DFT results

According to r2SCAN+D3(BJ), monoclinic Mo2ReS4Se2 in Cm, no. 8 has an a-axis length of 12.59 Å, a lattice parameter b of 3.238 Å, a lattice constant c of 9.670 Å, a density of 6.526 g/cc, a mean nearest-neighbor separation of 2.414 Å and a conventional unit cell angle β of 121.0 degrees.